CdZnTe2 in P3m1, biaxially strained by -0.5% in the (0001) plane / bond-order (force field) / E(ε) − E(0) 0.159 meV per atom / average in-plane stress (σ_xx + σ_yy)/2 (tensile > 0) -0.279 GPa
ZnHgSSe in R3m, +1% uniaxial strain along [11-20] / MACE-MPA-0 (machine-learned potential) / E(ε) − E(0) 0.403 meV per atom / uniaxial stress σ (positive in tension) 0.510 GPa
MnFe2Ni3 in C2/m, uniaxially strained by -2% along [100] / MACE-MPA-0 (machine-learned potential) / E(ε) − E(0) 2.886 meV per atom / uniaxial stress σ (positive in tension) -3.973 GPa
HfSnSe2Te2, sheet, +1.2% biaxial strain in its plane / DFT-PBE / E(ε) − E(0) 2.368 meV per atom / mean in-plane 2D stress (positive = tensile) 0.726 N/m
21R-SiC in R3m, uniaxially strained by -0.5% along [0001] / MEAM (force field) / E(ε) − E(0) 0.380 meV per atom / uniaxial stress σ (positive in tension) -2.350 GPa
2H-ScCuO2 in P6_3/mmc, biaxially strained by +2.4% in the (10-10) plane / rigid-ion Morse (force field) / E(ε) − E(0) 16.85 meV per atom / average in-plane stress (σ_xx + σ_yy)/2 (tensile > 0) 8.357 GPa
InGa4P4Sb in R3m, uniaxially strained by -1% along [0001] / DFT-r2SCAN / E(ε) − E(0) 1.077 meV per atom / uniaxial stress σ (positive in tension) -1.458 GPa
zinkosite (ZnSO4), uniaxially strained by -1.6% along [010] / PET-OMAD-S+D3(BJ) (machine-learned potential) / E(ε) − E(0) 0.776 meV per atom / uniaxial stress σ (positive in tension) -1.422 GPa
CsLuS2O8 in C2/m, +0.5% biaxial strain in the (100) plane / DFT-PBE / E(ε) − E(0) -0.019 meV per atom / average in-plane stress (σ_xx + σ_yy)/2 (tensile > 0) 0.261 GPa
Co6Pd in C2/m, biaxially strained by -3% in the (100) plane / MEAM (force field) / E(ε) − E(0) 24.44 meV per atom / average in-plane stress (σ_xx + σ_yy)/2 (tensile > 0) -11.14 GPa
Ge2Si in C2/m, -0.5% biaxial strain in the (010) plane / Tersoff (force field) / E(ε) − E(0) 0.624 meV per atom / average in-plane stress (σ_xx + σ_yy)/2 (tensile > 0) -0.939 GPa
InAlP2 in P-4m2, biaxially strained by -0.5% in the (001) plane / GFN1-xTB (tight binding) / E(ε) − E(0) 0.326 meV per atom / average in-plane stress (σ_xx + σ_yy)/2 (tensile > 0) -0.441 GPa
VMo4Si10 in I4/mmm, uniaxially strained by +1.6% along [001] / PET-OMAD-S (machine-learned potential) / E(ε) − E(0) 4.297 meV per atom / uniaxial stress σ (positive in tension) 6.410 GPa
Mo3InTe3 in P6_3/m, biaxially strained by +3% in the (0001) plane / DFT-r2SCAN / E(ε) − E(0) 7.327 meV per atom / average in-plane stress (σ_xx + σ_yy)/2 (tensile > 0) 1.385 GPa
AuAg9In2 in Cmmm, uniaxially strained by +0.8% along [100] / DFT-PBEsol (remark: doubtful) / E(ε) − E(0) 0.388 meV per atom
Cu2NF in P-4m2, biaxially strained by +3% in the (001) plane / DFT-PBE (remark: doubtful) / E(ε) − E(0) 8.946 meV per atom
MgZn3O4 in P3m1, uniaxially strained by -3% along [0001] / DFT-PBEsol / E(ε) − E(0) 4.107 meV per atom / uniaxial stress σ (positive in tension) -3.295 GPa
GeSi7C8 in P3m1, uniaxially strained by +0.75% along [0001] / PET-OMAD-S (machine-learned potential) / E(ε) − E(0) 0.922 meV per atom / uniaxial stress σ (positive in tension) 3.715 GPa
NASICON-type RbSn2P3O12, uniaxially strained by +0.8% along [0001] / PET-MAD-S 1.6 (machine-learned potential) / E(ε) − E(0) 0.373 meV per atom / uniaxial stress σ (positive in tension) 1.100 GPa
rhombohedral KNbO3 in R3m, +2% strain along [11-20], no Poisson relaxation / CHGNet 0.3.0 (machine-learned potential) / E(ε) − E(0) 2.637 meV per atom / uniaxial stress σ (positive in tension) 3.091 GPa
Ni4GeSi3 in R3, biaxially strained by +2.4% in the (0001) plane / PET-OMat-S (machine-learned potential) / E(ε) − E(0) 7.226 meV per atom / average in-plane stress (σ_xx + σ_yy)/2 (tensile > 0) 3.935 GPa
Ga3AlO6 in Cm, biaxially strained by +2% in the (001) plane / DFT-PBE / E(ε) − E(0) 8.155 meV per atom / average in-plane stress (σ_xx + σ_yy)/2 (tensile > 0) 6.413 GPa
Sn5Si3 in Cm, +1.5% shear strain between [010] and [001] / DFT-r2SCAN / E(ε) − E(0) 0.747 meV per atom / shear component of the stress tensor 0.554 GPa
PbHfO3 in R3m, +2% biaxial strain in the (0001) plane, other dimensions held / DFT-PBE / E(ε) − E(0) 11.15 meV per atom / average in-plane stress (σ_xx + σ_yy)/2 (tensile > 0) 6.202 GPa